Computed values

## K8Na3LiP4 in Imm2
DFT-LDA results
remark: doubtful: it includes the strain energy of another functional's geometry
enthalpy of mixing ΔH_mix from the P63/mmc end members K2NaP and K2LiP: 5.041 meV/atom

## rhombohedral GaRh4Sc3 in R-3m, no. 166
DFT-LDA results
density of electronic states g(E) within roughly 0.4 eV on either side of the Fermi level: 0.354 states/eV per atom

## rhombohedral S5SeTeZn7 in R3m, no. 160, V_Zn (q = 0) (site 6 of 7), 42-atom cell
DFT (PBEsol) results
remark: doubtful
total magnetization of the cell: 0.275 μ_B
highest spin magnetic moment among all atomic sites: 0.045 μ_B

## orthorhombic CsHfTe5U in Pmma, no. 51
PET-OMat-S (machine-learned potential) results
incompressibility: 15 GPa

## tetragonal AlB4N5 in I-4, no. 82, V_N (q = 0) (3-fold site), 30-atom cell
WC results
total magnetization of the cell: 1 μ_B
highest spin magnetic moment among all atomic sites: 0.265 μ_B

## InGa3S6 in P1
PET-OMat-S+D3(BJ) (machine-learned potential) results
formation enthalpy: -0.74 eV/atom

## tetragonal Co3TaTi2 in P4/mmm, no. 123, Hf_Ti, 1 in 8
DFT (PBEsol) results
substitution energy E_sub: 0.50 eV

## Ga4As3Sb in I-42m, neutral Ga vacancy, 40-atom cell, from the pure elements
r2SCAN meta-GGA results
defect formation enthalpy ΔH_f: 3.22 eV

## FeCo2B, (010) film, about 10 Å thick
DFT-LDA results
density of electronic states g(E) within roughly 0.2 eV on either side of the Fermi level: 1.117 states/eV per atom
spin polarisation near the Fermi level: -54.23 %
highest spin magnetic moment among all atomic sites: 2.165 μ_B

## AuSb in Pnma
MS-PBEl results
remark: doubtful: it includes the strain energy of another functional's geometry
formation enthalpy: -0.12 eV/atom

## hexagonal Al3Ir2NiY3 in P-62m, no. 189
r2SCAN meta-GGA results
lattice parameter a: 6.875 Å
length of lattice vector c: 4.087 Å
theoretical density: 7.850 g/cc
mean nearest-neighbor separation: 2.693 Å
minimum interatomic distance: 2.598 Å

## Ga4PAsSb2 in I-4, Te substituting for P, 1 in 4
HSE06 hybrid DFT results
remark: doubtful: it includes the strain energy of another functional's geometry
substitution energy E_sub: 1.20 eV

## CaAg4Al6 in P-6m2, Cd substituting for Ag (9-fold site), 1 in 12
PET-OMAD-S (machine-learned potential) results
substitution energy E_sub: 0.93 eV

## trigonal NbS in P-3m1, no. 164, In_Nb, 1 in 18
r2SCAN meta-GGA results
density of electronic states g(E) within roughly 0.4 eV on either side of the Fermi level: 0.556 states/eV per atom

## tetragonal YC2 in I4/mmm, W substituting for Y, 1 in 16
HSE06 hybrid DFT results
density of electronic states g(E) within roughly 0.4 eV on either side of the Fermi level: 0.208 states/eV per atom

## rhombohedral NiSSe in R-3m, no. 166, 2D form, 2 layers
r2SCAN+rVV10 results
density of electronic states g(E) within roughly 0.2 eV on either side of the Fermi level: 0.456 states/eV per atom